Calculated properties

- SnInTe (R-3m, rhombohedral): r²SCAN+rVV10 (remark: Its ground state's k-mesh showed a far wider gap than its calculated bands have, so these runs had an insulator's smearing and k-points, and their numbers may be far off) one-dimensional rms displacement of In atoms at 0 K 0.046 Å, one-dimensional rms displacement of Sn atoms at 0 K 0.046 Å, one-dimensional rms displacement of Te atoms at 0 K 0.045 Å
- La3ScO6 (R-3): r²SCAN one-dimensional rms displacement of La atoms at 0 K 0.033 Å, one-dimensional rms displacement of Sc atoms at 0 K 0.042 Å, one-dimensional rms displacement of O atoms at 0 K 0.059 Å
- InF2 (C2/c): r²SCAN one-dimensional rms displacement of In atoms at 0 K 0.044 Å, one-dimensional rms displacement of F atoms at 0 K 0.072 Å
- alpha-LiSiON: r²SCAN one-dimensional rms displacement of Li atoms at 0 K 0.082 Å, one-dimensional rms displacement of Si atoms at 0 K 0.039 Å, one-dimensional rms displacement of O atoms at 0 K 0.056 Å, one-dimensional rms displacement of N atoms at 0 K 0.048 Å
- Cs2V2O6·H2O (Pbcm, orthorhombic): r²SCAN one-dimensional rms displacement of Cs atoms at 0 K 0.052 Å, one-dimensional rms displacement of V atoms at 0 K 0.048 Å, one-dimensional rms displacement of O atoms at 0 K 0.077 Å, one-dimensional rms displacement of H atoms at 0 K 0.147 Å
- Rh4Zr3 (R-3, rhombohedral): r²SCAN one-dimensional rms displacement of Zr atoms at 0 K 0.039 Å, one-dimensional rms displacement of Rh atoms at 0 K 0.040 Å
- BaLa2Te5O14 (C2/c, monoclinic): r²SCAN one-dimensional rms displacement of Ba atoms at 0 K 0.042 Å, one-dimensional rms displacement of La atoms at 0 K 0.034 Å, one-dimensional rms displacement of Te atoms at 0 K 0.036 Å, one-dimensional rms displacement of O atoms at 0 K 0.065 Å
- Bi2TeS2 (R3m, rhombohedral): r²SCAN+rVV10 one-dimensional rms displacement of Bi atoms at 0 K 0.037 Å, one-dimensional rms displacement of Te atoms at 0 K 0.040 Å, one-dimensional rms displacement of S atoms at 0 K 0.059 Å
- CsYZnSe3 (Cmcm): r²SCAN+rVV10 one-dimensional rms displacement of Cs atoms at 0 K 0.049 Å, one-dimensional rms displacement of Y atoms at 0 K 0.042 Å, one-dimensional rms displacement of Zn atoms at 0 K 0.049 Å, one-dimensional rms displacement of Se atoms at 0 K 0.044 Å
- Ga2Hf5C3 (R-3m, rhombohedral): r²SCAN one-dimensional rms displacement of Hf atoms at 0 K 0.027 Å, one-dimensional rms displacement of Ga atoms at 0 K 0.048 Å, one-dimensional rms displacement of C atoms at 0 K 0.051 Å
- AuVS2 (P63/mmc): r²SCAN one-dimensional rms displacement of Au atoms at 0 K 0.038 Å, one-dimensional rms displacement of V atoms at 0 K 0.038 Å, one-dimensional rms displacement of S atoms at 0 K 0.044 Å
- InSbS4 (Imma): r²SCAN one-dimensional rms displacement of In atoms at 0 K 0.041 Å, one-dimensional rms displacement of Sb atoms at 0 K 0.037 Å, one-dimensional rms displacement of S atoms at 0 K 0.052 Å
- IrNiAgF6 (P-31c, trigonal): r²SCAN+U one-dimensional rms displacement of Ag atoms at 0 K 0.045 Å, one-dimensional rms displacement of Ni atoms at 0 K 0.044 Å, one-dimensional rms displacement of Ir atoms at 0 K 0.033 Å, one-dimensional rms displacement of F atoms at 0 K 0.065 Å
- CuSrAs (P63/mmc, hexagonal): r²SCAN one-dimensional rms displacement of Sr atoms at 0 K 0.043 Å, one-dimensional rms displacement of Cu atoms at 0 K 0.047 Å, one-dimensional rms displacement of As atoms at 0 K 0.042 Å
- CuSr2O2I2 (I4/mmm, tetragonal): r²SCAN+rVV10 one-dimensional rms displacement of Sr atoms at 0 K 0.041 Å, one-dimensional rms displacement of Cu atoms at 0 K 0.041 Å, one-dimensional rms displacement of O atoms at 0 K 0.060 Å, one-dimensional rms displacement of I atoms at 0 K 0.042 Å
- Cs2AgSbCl6 double perovskite (Fm-3m): r²SCAN+rVV10 one-dimensional rms displacement of Cs atoms at 0 K 0.055 Å, one-dimensional rms displacement of Ag atoms at 0 K 0.047 Å, one-dimensional rms displacement of Sb atoms at 0 K 0.040 Å, one-dimensional rms displacement of Cl atoms at 0 K 0.074 Å
- IrAl2O6 (P42/mnm, tetragonal): r²SCAN one-dimensional rms displacement of Al atoms at 0 K 0.043 Å, one-dimensional rms displacement of Ir atoms at 0 K 0.023 Å, one-dimensional rms displacement of O atoms at 0 K 0.049 Å
- CsNdS2 (R-3m): r²SCAN+rVV10 one-dimensional rms displacement of Cs atoms at 0 K 0.047 Å, one-dimensional rms displacement of Nd atoms at 0 K 0.036 Å, one-dimensional rms displacement of S atoms at 0 K 0.053 Å
- melilite-type Be2Y2SiO7: r²SCAN one-dimensional rms displacement of Y atoms at 0 K 0.035 Å, one-dimensional rms displacement of Be atoms at 0 K 0.057 Å, one-dimensional rms displacement of Si atoms at 0 K 0.039 Å, one-dimensional rms displacement of O atoms at 0 K 0.053 Å
- CrLi2F6 (P21/c, monoclinic): r²SCAN+U one-dimensional rms displacement of Li atoms at 0 K 0.090 Å, one-dimensional rms displacement of Cr atoms at 0 K 0.039 Å, one-dimensional rms displacement of F atoms at 0 K 0.063 Å
- Pd2CoTe2 (Ibam, orthorhombic): r²SCAN one-dimensional rms displacement of Co atoms at 0 K 0.040 Å, one-dimensional rms displacement of Pd atoms at 0 K 0.042 Å, one-dimensional rms displacement of Te atoms at 0 K 0.035 Å
- o-phosphorus pentoxide: r²SCAN one-dimensional rms displacement of P atoms at 0 K 0.043 Å, one-dimensional rms displacement of O atoms at 0 K 0.062 Å
- Ba2MgAs2 (Cmc21): r²SCAN+rVV10 one-dimensional rms displacement of Ba atoms at 0 K 0.041 Å, one-dimensional rms displacement of Mg atoms at 0 K 0.061 Å, one-dimensional rms displacement of As atoms at 0 K 0.045 Å
- MgGa2GeN4 (I-42m): r²SCAN one-dimensional rms displacement of Mg atoms at 0 K 0.048 Å, one-dimensional rms displacement of Ga atoms at 0 K 0.035 Å, one-dimensional rms displacement of Ge atoms at 0 K 0.033 Å, one-dimensional rms displacement of N atoms at 0 K 0.049 Å